Q: What does HSE06 hybrid DFT give for the (010) surface of Ga4BNP4 (Cm) (3.6 Å film)?
A: The theoretical minimum direct energy gap is 2.633 eV.

Task: estimate the r²SCAN+rVV10 result for a neutral V_{Se} center (site 3 of 4) in Mo₂TiWSe₈ (Imm2) (24 atoms per supercell).
Answer: DOS near EF (about ±0.4 eV) 0.347 states/eV per atom

Q: What does r2SCAN meta-GGA give for a Na_{Zr} center in Ir₅ZrP (P4/mmm) (sublattice concentration 1/4)?
A: The lattice parameter along the a axis is 3.946 angstrom, the lattice parameter c is 6.709 angstrom, the average bond length at the dopant site (12 nearest neighbors) is 2.785 angstrom and the volume change per atom is -0.647 %.

Task: estimate the PET-OMat-S (machine-learned potential) result for Co₆Ta₃AsP₅ (P31c) (far configuration).
Answer: binding energy Eb of the defect pair (negative for attraction) -0.035 eV

Q: What does HSE06 hybrid DFT give for Ti3Cu2Ga (P4/mmm) (remark: doubtful: it includes the strain energy of another functional's geometry)?
A: The enthalpy of formation is -0.14 eV/atom.

Q: What does HSE06 hybrid DFT give for the (101) surface of Ru₅TiSi₄ (P4/mmm) (film 5.8 angstroms in thickness) (remark: doubtful: it includes the strain energy of another functional's geometry)?
A: The surface energy γ is 2.87 J m⁻².

Task: estimate the DFT (PBEsol) result for the (111) surface of In₂Rh (Fm3̄m) (film 7.2 angstroms in thickness).
Answer: electron work function 4.22 eV

Task: estimate the r2SCAN meta-GGA result for a neutral P_{S} center (site 5 of 6) in YNaP₂S₆ (P1̄) (40 atoms per supercell).
Answer: total spin magnetic moment of the cell 1 Bohr magnetons and highest spin magnetic moment among all atomic sites 0.343 Bohr magnetons

Task: estimate the r2SCAN meta-GGA result for an In_{Sn} center (next to 3 Ge and 1 Si) in SnGe₄Si (Pm) (sublattice concentration 1/4).
Answer: DOS near EF (about ±0.4 eV) 0.115 states/eV per atom

Q: What does PET-OMat-S+D3(BJ) (machine-learned potential) give for Se substituting for S (site 1 of 3) in hexagonal Ga2S3 (P61) (1 in 18)?
A: The energy of substitution is 0.39 eV.

Task: estimate the r2SCAN meta-GGA result for a neutral V_{Si} center (8-fold site) in Sc₃Si₅ (P1) (32 atoms per supercell).
Answer: DOS near EF (about ±0.4 eV) 0.352 states/eV per atom

Q: What does DFT (PBEsol) give for a neutral Cu_{Hf} center in Zn₃Cu₂PtHf₃ (P31m) (pure-element reservoirs, 27-atom supercell)?
A: The E_f is 1.72 eV.

Task: estimate the HSE06 hybrid DFT result for NiSrSi₂ (R3̄m).
Answer: DOS near EF (about ±0.4 eV) 0.240 states/eV per atom

Task: estimate the DFT (PBEsol) result for the (010) surface of Al₆Pd₅ (C2/m) (film 12.6 angstroms in thickness).
Answer: DOS near EF (about ±0.2 eV) 0.345 states/eV per atom

Task: estimate the HISS result for the (100) surface of AuCuCs₂I₆ (I4/mmm) (film 16.1 angstroms in thickness).
Answer: theoretical energy gap 1.88 eV

Q: What does PET-OMat-S+D3(BJ) (machine-learned potential) give for Pt4Ag2Se5S (Cm)?
A: The average volume per atom is 19.6 A^3/atom.

Q: What does HSE12s give for the (010) surface of AlAgSr₂ (P2₁/m) (film 7.0 angstroms in thickness) (remark: doubtful: it includes the strain energy of another functional's geometry)?
A: The surface energy γ is 0.60 J m⁻².

Task: estimate the DFT (PBEsol) result for V9W (P21/m).
Answer: Debye temperature from elastic wave velocities 352.4 K

Task: estimate the DFT (PBEsol) result for AgPdLaMg (R3m) (remark: without LO-TO splitting).
Answer: highest-frequency Γ mode without LO–TO splitting 268 cm-1

Task: estimate the DFT (PBEsol) result for the (100) surface of BaAlSiF (P4/nmm) (16.8 Å film).
Answer: surface energy γ 0.74 J m⁻²

Q: What does optB88-vdW give for the (100) surface of PdMnYSi₂ (I4̄m2) (film 4.0 angstroms in thickness)?
A: The electron work function is 3.94 eV.

Q: What does DFT (PBEsol) give for TiMn₂Se₄ (Cm)?
A: The DOS near EF (about ±0.2 eV) is 0.549 states/eV per atom, the spin polarisation of the electronic states near the Fermi level is -17.72 % and the highest spin magnetic moment among all atomic sites is 3.588 Bohr magnetons.

Q: What does r2SCAN meta-GGA give for SnAgSb (F4̄3m)?
A: The lattice parameter along the a axis is 6.809 angstrom.

Task: estimate the vdW-DF3-opt2 result for the (100) surface of MgAg2GeS4 (I-4) (8.5 Å film).
Answer: theoretical minimum direct energy gap 1.501 eV

Task: estimate the vdW-DF2 result for the (100) surface of Ta2SnSe4 (Imm2) (8.5 Å film).
Answer: electron work function 4.47 eV

Q: What does DFT (PBEsol) give for a neutral Va_{S} center (site 4 of 4) in V₅KS₈ (C2/m) (pure-element reservoirs, 28-atom supercell) (remark: doubtful: the cell, or its vacuum, may be too small for this result)?
A: The E_f is 2.06 eV.

Q: What does TM give for Fe6SiGe (P4/mmm)?
A: The DOS near EF (about ±0.4 eV) is 0.839 states/eV per atom, the spin polarisation of the electronic states near the Fermi level is 4.11 % and the highest spin magnetic moment among all atomic sites is 2.558 Bohr magnetons.

Task: estimate the PET-OMat-S (machine-learned potential) result for a neutral Mg_{Sr} center in Al₂AgMgSr (Imm2) (pure-element reservoirs, 25-atom supercell).
Answer: E_f 1.44 eV

Task: estimate the r2SCAN meta-GGA result for an In_{Al} center (site 2 of 2) in Al₃Pt₁₂Nb (P4/mmm) (sublattice concentration 1/6).
Answer: energy of substitution 1.17 eV

Task: estimate the MS-B86bl result for a Sn_{In} center in ordered InP₀.₂₅As₀.₅Sb₀.₂₅ (I4̄2m) (sublattice concentration 1/16) (remark: doubtful: it includes the strain energy of another functional's geometry).
Answer: energy of substitution 0.76 eV

Task: estimate the HSE06 hybrid DFT result for Cl substituting for S in Ti3S (Cmcm) (1 in 6).
Answer: DOS near EF (about ±0.4 eV) 0.504 states/eV per atom

Q: What does HSE06+D3(BJ) give for Hf3VS4Se4 (Pm) (remark: doubtful: it includes the strain energy of another functional's geometry)?
A: The enthalpy of formation is -1.49 eV/atom.